{"formula": "Cu5ZnSb", "sg": "P4/mmm", "xc": "r²SCAN", "density [g cm⁻³]": 8.44}
{"formula": "W₂(PO₄)₃", "sg": "R-3", "xc": "r2SCAN+U", "density [g cm⁻³]": 4.59}
{"formula": "PrBi", "sg": "P4/mmm", "xc": "r2SCAN+rVV10", "remark": "elastically unstable", "density [g cm⁻³]": 9.39}
{"formula": "Ni₅Ga₂Sb", "sg": "I4/mmm", "xc": "r²SCAN", "density [g cm⁻³]": 9.37}
{"formula": "BaSrCaWO₆", "sg": "Cm", "xc": "r²SCAN", "density [g cm⁻³]": 6.29}
{"formula": "Sr₃In₉Sn₂", "sg": "Immm", "xc": "r²SCAN", "density [g cm⁻³]": 6.29}
{"formula": "YInV₂O₈", "sg": "I-4m2", "xc": "r²SCAN", "density [g cm⁻³]": 4.70}
{"formula": "Rb2LiMnCl6", "sg": "P-3m1", "xc": "r2SCAN+U+rVV10", "density [g cm⁻³]": 3.02}
{"formula": "Ag₂MoO₂F₄", "sg": "C2/m", "xc": "r2SCAN+rVV10", "density [g cm⁻³]": 5.89}
{"formula": "Sr2Pd4InBi3", "sg": "P-4m2", "xc": "r2SCAN+rVV10", "density [g cm⁻³]": 9.12}
{"formula": "Sr₂MgNi₄Sn₃", "sg": "P-4m2", "xc": "r²SCAN", "density [g cm⁻³]": 6.38}
{"formula": "YVO₃", "sg": "Imma", "xc": "r2SCAN+U", "density [g cm⁻³]": 5.49}